Simulation summary

Q: What does PBEsol give for neutral La on the Mn site in Ir3MnLa2 (space group R-3m, no. 166) (24-atom supercell)?
A: The N(E) within ~0.4 eV of EF is 0.658 states/eV per atom, the spin polarization around the Fermi energy is -2.14 %, the total magnetization of the cell is 7.954 Bohr magnetons and the highest spin moment of any atom is 2.679 Bohr magnetons.

Q: What does r2SCAN+rVV10 give for Pd substituting for Ni (site 1 of 2) in Ni2ZrHf2Si3 (space group C2/m, no. 12) (1/12 substitution)?
A: The N(E) within ~0.4 eV of EF is 0.482 states/eV per atom.